First-principles data

- La4N5Ta (I4): r2SCAN, from the optical spectrum Drude plasma frequency 3.32 eV
- SrLaCuSi3 (Cmmm): r2SCAN, from the optical spectrum Drude plasma frequency 2.84 eV
- CuCrVS4 (Imma): r2SCAN, from the optical spectrum Drude plasma frequency 1.65 eV
- O2Ti5 (C2/c): r2SCAN+rVV10, from the optical spectrum Drude plasma frequency 1.84 eV
- A15 Zr3Au (Pm-3n): r2SCAN, from the optical spectrum Drude plasma frequency 3.74 eV
- LaMg2Ni9 (R-3m): r2SCAN, from the optical spectrum Drude plasma frequency 3.10 eV
- TaNb2VTe8 (R3m): r2SCAN, from the optical spectrum Drude plasma frequency 1.22 eV
- ordered Zr0.25Ti0.75N (Cmmm): r2SCAN, from the optical spectrum Drude plasma frequency 7.24 eV
- Na12LiIn6 (R-3): r2SCAN+rVV10, from the optical spectrum Drude plasma frequency 2.24 eV
- CCr2LaSi2 (P4/mmm): r2SCAN, from the optical spectrum Drude plasma frequency 2.19 eV
- Ba2Bi3 (Immm): r2SCAN, from the optical spectrum Drude plasma frequency 3.70 eV
- Sc4Zn (I4/mmm): r2SCAN, from the optical spectrum Drude plasma frequency 3.10 eV